r2SCAN ΔSCF on r2SCAN+rVV10 geometries run on hydroxylated SnO2(110) surface of rutile carrying 4.7 terminal plus 4.7 bridging OH per nm², C atom (in CHO2; bonded to H and 2 O) of the adsorbed product of the step OH* + HCOOH → O2CH* + H2O, surface coverage 0.78 nm⁻² (remark: not checked against measurements; the product may have lower forms) finished: C 1s initial-state CLS relative to the C bonded to H and 2 O in the free HCOOH molecule = 0.13 eV
r2SCAN ΔSCF on r2SCAN+rVV10 geometries run on clean (110) surface of NiAl, C atom (in a molecule with no bond to the surface; bonded to 3 C and Pt) of intact adsorbed Pt(MeCp)Me3, surface coverage 1.08 nm⁻² (remark: not checked against measurements) finished: initial-state part of the C 1s shift (relative to C bonded to 3 C and Pt in gaseous Pt(MeCp)Me3, after adding the adsorbate-free surface's work function) = 0.71 eV